Computed values

* thermal ALD of Mo on Mo(110) using CpMo(CO)3H followed by N₂H₄, doses: 10 Pa for 2 s then 100 Pa for 10 s, with 5 s purges: a mean-field microkinetic model on optB88-vdW//rev-vdW-DF2 (worse than guessing on published processes) (remark: this model missed its lab check; the model has no sink for the precursor's carbon, so any that stays limits growth; saturation is unsure, as dense layers rebuild the surface; no growth of Mo, with solid C favoured; that may be false, as this functional puts deposition too far uphill; not yet steady) net Mo growth per cycle (100 °C) 0.00 atoms/nm²